Task: estimate the HSE result for O-deficient site (V_O) with added N close to the a-ZrO$_{2}$/a-Al$_{2}$O$_{3}$ interface (depth in a-Al$_{2}$O$_{3}$ = 0.1 Å, relative to interface 1) (remark: one site in one model; not checked against measurements).
Answer: binding energy (positive if bound) relative to a free N atom (charge +1 before and after) 4.72 eV, binding energy (positive if bound) relative to a free N atom (charge 0 before and after) 6.27 eV, binding energy (positive if bound) relative to a free N atom (charge -1 before and after) 8.60 eV and binding energy (positive if bound) relative to a free N atom (Fermi level at the CBM of amorphous ZrO2) 8.60 eV

Task: estimate the HISS result for an O vacancy with added N near the interface of orthorhombic Hf$_{0.5}$Zr$_{0.5}$O$_{2}$(100) on amorphous Al$_{2}$O$_{3}$ (depth in a-Al$_{2}$O$_{3}$ = 0.0 Å, relative to interface 1) (remark: one site in one model; a lower structure may be missing; includes a wider rearrangement of the stack; its depth differs with its charge; not checked against measurements).
Answer: binding energy (positive if bound) relative to a free N atom (Fermi level at the VBM of orthorhombic Hf0.5Zr0.5O2) 7.37 eV

Q: What does HSE give for O-deficient site (V_O) with added N close to the a-ZrO$_{2}$/a-SiO$_{2}$ interface (depth in a-ZrO$_{2}$ = 0.3 Å, relative to interface 1) (remark: one site in one model; a lower structure may be missing; not checked against measurements)?
A: The binding energy (positive if bound) relative to a free N atom (Fermi level at mid-gap of amorphous ZrO2) is 4.14 eV.

Task: estimate the HSE result for O-deficient site (V_O) with added N close to the a-HfO$_{2}$/a-InGa$_{3}$Zn$_{2}$O$_{8}$ interface (depth in a-InGa$_{3}$Zn$_{2}$O$_{8}$ = 2.5 Å, relative to interface 1) (remark: one site in one model; includes a wider rearrangement of the stack; a lower structure may be missing; its depth differs with its charge; not checked against measurements).
Answer: binding energy (positive if bound) relative to a free N atom (Fermi level at the VBM of amorphous InGa3Zn2O8) 8.37 eV

Task: estimate the HSE result for the N-decorated V_O near the interface between Al$_{2}$O$_{3}$ and GaN(0001) (amorphous Al$_{2}$O$_{3}$ on GaN(000$\bar{1}$) (N face), interface no. 2, 1.1 Å from the interface into the Al$_{2}$O$_{3}$) (remark: one site in one model; the defect moves or rebonds away from this site; not checked against measurements).
Answer: binding energy (positive if bound) relative to a free N atom (charge 0 before and after) 5.96 eV, binding energy (positive if bound) relative to a free N atom (charge -1 before and after) 7.82 eV, binding energy (positive if bound) relative to a free N atom (Fermi level at mid-gap of GaN) 5.96 eV and binding energy (positive if bound) relative to a free N atom (Fermi level at the CBM of GaN) 7.25 eV

Q: What does HISS give for a V_O–N complex near the a-Al$_{2}$O$_{3}$/bixbyite In$_{2}$O$_{3}$(001) interface (depth in a-Al$_{2}$O$_{3}$ = 1.2 Å, relative to interface 1) (remark: one site in one model; a lower structure may be missing; includes a wider rearrangement of the stack; not checked against measurements)?
A: The binding energy (positive if bound) relative to a free N atom (Fermi level at mid-gap of bixbyite In2O3) is 2.41 eV.

Q: What does r²SCAN give for an O vacancy with added N near the interface of SiO2 on the polar faces of 4H-SiC (0.9 Å into the amorphous SiO2 from interface 1, the Si face, (0001), of 4H-SiC against SiO2) (remark: one site in one model; not checked against measurements)?
A: The binding energy (positive if bound) relative to a free N atom (charge 0 before and after) is 5.20 eV, the binding energy (positive if bound) relative to a free N atom (Fermi level at the VBM of 4H-SiC) is 5.20 eV, the binding energy (positive if bound) relative to a free N atom (Fermi level at mid-gap of 4H-SiC) is 5.80 eV and the binding energy (positive if bound) relative to a free N atom (Fermi level at the CBM of 4H-SiC) is 7.10 eV.

Q: What does r2SCAN+rVV10 give for (V_S + N) near the interface of monolayer MoS$_{2}$ with an overlying amorphous HfO$_{2}$ film (located in the single layer of MoS$_{2}$, 1.5 Å off interface #1) (remark: one site in one model; not checked against measurements)?
A: The binding energy (positive if bound) relative to a free N atom (charge 0 before and after) is 5.91 eV, the binding energy (positive if bound) relative to a free N atom (Fermi level at the VBM of monolayer MoS2) is 6.12 eV and the binding energy (positive if bound) relative to a free N atom (Fermi level at mid-gap of monolayer MoS2) is 6.10 eV.

Task: estimate the HSE result for an O vacancy with added N near the interface of SiO2 on Si(001) (model 3) (0.4 Å into the amorphous SiO2 from interface 1) (remark: one site in one model; the defect moves or rebonds away from this site; not checked against measurements).
Answer: binding energy (positive if bound) relative to a free N atom (charge +1 before and after) 9.60 eV, binding energy (positive if bound) relative to a free N atom (Fermi level at the VBM of Si) 7.05 eV and binding energy (positive if bound) relative to a free N atom (Fermi level at mid-gap of Si) 6.49 eV

Q: What does HSE06+D3(BJ) give for (V_O + N) near the interface of monolayer WSe$_{2}$ with an overlying amorphous Al$_{2}$O$_{3}$ film (depth in a-Al$_{2}$O$_{3}$ = 1.7 Å, relative to interface 1) (remark: one site in one model; not checked against measurements)?
A: The binding energy (positive if bound) relative to a free N atom (charge +1 before and after) is 4.53 eV, the binding energy (positive if bound) relative to a free N atom (charge 0 before and after) is 4.77 eV, the binding energy (positive if bound) relative to a free N atom (Fermi level at mid-gap of monolayer WSe2) is 5.89 eV and the binding energy (positive if bound) relative to a free N atom (Fermi level at the CBM of monolayer WSe2) is 6.77 eV.

Task: estimate the r²SCAN result for an O vacancy with added N near the interface of amorphous La2O3 on amorphous SiO2 (1.8 Å into the amorphous La2O3 from interface 1) (remark: one site in one model; the defect moves or rebonds away from this site; a lower structure may be missing; not checked against measurements).
Answer: binding energy (positive if bound) relative to a free N atom (Fermi level at mid-gap of amorphous La2O3) 2.99 eV

Task: estimate the r²SCAN result for an O vacancy with added N near the interface of monoclinic HfO2(001) on amorphous SiO2 (2.5 Å into the monoclinic HfO2 from interface 1) (remark: one site in one model; includes a wider rearrangement of the stack; not checked against measurements).
Answer: binding energy (positive if bound) relative to a free N atom (Fermi level at the VBM of monoclinic HfO2) 2.67 eV